Calculated properties

According to hybrid DFT (HSE06), SrGeN2 (space group P21/c) has a computed max. energy gap near E$_F$ of 3.950 eV and a computed energy of the lowest unoccupied state relative to the highest occupied state of 3.950 eV.